Computed values

r2SCAN+D3(BJ)-ATM run on MoPd₄ (10-11) (R-3m), 7.1 Å thick layer finished: workfunction = 4.78 eV
r2SCAN+SOC run on YGe (Pnma) finished: N(E) within ~0.4 eV of E_F = 0.437 states/eV per atom
r2SCAN meta-GGA run on LaYCu₂ (Fm-3m) finished: N(E) within ~0.4 eV of E_F = 0.762 states/eV per atom
DFT-LDA run on Li₃RhH₄ (Cmcm), iridium substitutional on rhodium, 1 out of 8 finished: calculated largest E_g near the Fermi energy = 0.298 eV, calculated ε(lowest unoccupied) − ε(highest occupied) = 0.298 eV
DFT (PBEsol) run on Zr₂CrN₃ (Immm) finished: total magnetic moment per atom = 0.38 Bohr magnetons per atom
r2SCAN meta-GGA run on KGdS₂ (11-20) (R-3m), 8.1 Å thick layer finished: VBM depth below vacuum = 4.73 eV
DFT (PBEsol) run on Pd₉AuSn₂ (P4/mmm), neutral tin-site vacancy, 24-atom supercell, elemental reference states finished: E_form = 3.71 eV
HSE06 hybrid DFT run on VCr₂Mn₃ (101) (P4/mmm), 8.0 Å thick layer finished: N(E) within ~0.2 eV of E_F = 0.557 states/eV per atom
r2SCAN meta-GGA run on TiSi2NbC4 (P3m1), neutral Ti vacancy, 32-atom cell, from the pure elements finished: E_form = 6.54 eV
HSE06 hybrid DFT run on CoPO₄ (Pnma), iridium substitutional on cobalt, 1 out of 8 (remark: not the ground state) finished: net spin magnetic moment per cell = 28 Bohr magnetons, largest local spin magnetic moment μ_spin = 3.183 Bohr magnetons
AM05 run on VNi2Al (P4/mmm), Pd substituting for Ni, 1 in 16 finished: N(E) within ~0.4 eV of E_F = 0.893 states/eV per atom
HSE06 hybrid DFT run on YCu₄P₂ (001) (P4₂/mnm), 9.4 Å thick layer finished: calculated bandgap = 0.00 eV
HSE06 hybrid DFT run on Fr₄HfTe₄ (110) (I-42m), 16.4 Å thick layer finished: VBM depth below vacuum = 4.31 eV
HSE06 hybrid DFT run on PbZrSe3 (Pnma) finished: calculated bandgap = 1.61 eV
r2SCAN meta-GGA run on Ni₇Li₅ (Pmm2) finished: crystallographic density D_x = 5.379 g/cc, average nearest-neighbor distance ⟨d_NN⟩ = 2.406 angstrom, a = 2.456 angstrom, lattice parameter b = 7.548 angstrom, unit cell dimension c = 7.419 angstrom, mean bond length at the Li site for 12-fold coordination = 2.588 angstrom
r2SCAN meta-GGA run on Hf₄Zr₂C₃O₂ (C2) finished: S-wave velocity of the polycrystalline material = 3.359 km s⁻¹, Θ_D (elastic) = 467.6 K
BEEF-vdW run on CoAu₃Al₆ (P3m1), copper substitutional on gold (next to 7 Al), 1 out of 12 finished: N(E) within ~0.4 eV of E_F = 0.263 states/eV per atom
vdW-DF run on TiTaPt2Al4 (Pmm2), neutral Pt vacancy (next to 6 Al, 2 Pt, 2 Ta and 2 Ti), 32-atom cell, from the pure elements (remark: doubtful: it includes the strain energy of another functional's geometry) finished: E_form = 2.41 eV
MACE-MPA-0 (machine-learned potential) run on HfZrSn (100) (Pnma), 11.7 Å thick layer finished: surface energy σ = 1.47 J/m^2
r2SCAN meta-GGA run on CuSn₂Sb₃ (Cc), bismuth substitutional on tin (site 2 of 2), 1 out of 12 finished: a = 7.780 angstrom, lattice parameter b = 13.46 angstrom, unit cell dimension c = 7.786 angstrom, mean dopant–neighbour distance over the 4 closest atoms = 3.003 angstrom, relative change in volume per atom = 0.906 %
vdW-DF3-opt1 run on AgInBi (001) (Immm), 5.9 Å thick layer finished: N(E) within ~0.2 eV of E_F = 0.822 states/eV per atom
HSEsol run on LaC₈ (10-11) (P6/mmm), 9.5 Å thick layer finished: calculated bandgap = 0.00 eV
PET-OMat-S+D3(BJ) (machine-learned potential) run on BaFeO₆I (11-20) (P312), 5.2 Å thick layer (remark: not the ground state) finished: surface energy σ = 1.12 J/m^2
r2SCAN+SOC run on PtGe₂ (311) (Fm-3m), 9.0 Å thick layer finished: surface energy σ = 0.93 J/m^2